DFT results

At the LDA on r²SCAN+rVV10 geometries level, an isolated slab with 2 metal-atom layers built from bulk ferroelectric Pca21 Hf0.5Zr0.5O2 in the (111) orientation (polar axis c, Hf and Zr in alternate planes, with 4 × (O replaced by 2 F) on each face per 45 Å² cell) (remark: not checked against measurements; includes the effect of the field from its faces' net charge; it may have no barrier to the lower form; only metastable) shows a surface excess energy per unit area, averaged over the top and bottom surfaces and referenced to the crystal and free HF and H2O at 0 K of -0.900 J m-2, a ΔE vs. bulk m-phase (P21/c) and free HF and H2O at 0 K of -593.8 meV per cation and a substitution energy per O replaced with 2 F, relative to the clean slab, with HF as reactant and H2O as by-product (negative if exothermic) of -1.681 eV.

At the r²SCAN+rVV10 level, an isolated slab with 5 metal-atom layers built from bulk ferroelectric Pca21 ZrO2 in the (111) orientation (polar axis c, with 2 × (F⁻ added on the positive face and O replaced by F on the negative face) per 46 Å² cell) (remark: not checked against measurements; includes the effect of the field from its faces' net charge) shows a surface excess energy per unit area, averaged over the top and bottom surfaces and referenced to the crystal and free HF and H2O at 0 K of 0.498 J m-2, a ΔE vs. bulk m-phase (P21/c) and free HF and H2O at 0 K of 177.1 meV per cation and a formation energy per surface charge pair from the bare film and HF, with H2O as byproduct (negative values are favorable) of -3.115 eV.

According to r²SCAN on r²SCAN+rVV10 geometries, an isolated slab with 10 metal-atom layers built from bulk ferroelectric Pca21 HfO2 in the (101) orientation (polar axis c, bare) (remark: not checked against measurements; includes the effect of the field from its faces' net charge; it may have no barrier to the lower form; only metastable) has a slab energy in excess of the bulk crystal divided by the total area of both surfaces of 2.188 J m-2 and an energy measured from that of the bulk P21/c monoclinic structure of 558.7 meV per cation.